Simulation summary

Crystal	Symmetry	Method	Remark	Energy of mixing from InSb2Te and InBi2Te in the P-1 structure [meV/atom]
In2Bi3SbTe2	P1	r2SCAN-L	doubtful: it includes the strain energy of another functional's geometry	-2.661